DFT results

* Al4 La1 [I4/mmm], r2SCAN structure: r2SCAN + SOC ρ₀λ product along a (constant mean free path approximation) 15.1 ×10⁻¹⁶ Ω m², c-axis ρ₀λ figure of merit in the constant-mean-free-path approximation 10.9 ×10⁻¹⁶ Ω m², ρλ product (constant mean free path, from the direction-averaged conductivity) 13.4 ×10⁻¹⁶ Ω m²
* Au1 Mg3 [P$\bar{3}$c1], r2SCAN structure: PBEsol ρ₀λ product along a (constant mean free path approximation) 14.3 ×10⁻¹⁶ Ω m², c-axis ρ₀λ figure of merit in the constant-mean-free-path approximation 20.1 ×10⁻¹⁶ Ω m², ρλ product (constant mean free path, from the direction-averaged conductivity) 15.8 ×10⁻¹⁶ Ω m²
* LaZn2Al2 [I4/mmm], r2SCAN structure: HSE06 ρ₀λ product along a (constant mean free path approximation) 15.7 ×10⁻¹⁶ Ω m², c-axis ρ₀λ figure of merit in the constant-mean-free-path approximation 22.6 ×10⁻¹⁶ Ω m², ρλ product (constant mean free path, from the direction-averaged conductivity) 17.5 ×10⁻¹⁶ Ω m²
* Ba1 Li2 Si1 [Pmmn], r2SCAN structure, axes a < c < b: LAK (remark: its Fermi surface is small, so slight doping could change this greatly) ρ₀λ product along a (constant mean free path approximation) 362 ×10⁻¹⁶ Ω m², product of bulk resistivity and electron mean free path for current along b, with constant mean free path 787 ×10⁻¹⁶ Ω m², c-axis ρ₀λ figure of merit in the constant-mean-free-path approximation 637 ×10⁻¹⁶ Ω m², ρλ product (constant mean free path, from the direction-averaged conductivity) 536 ×10⁻¹⁶ Ω m²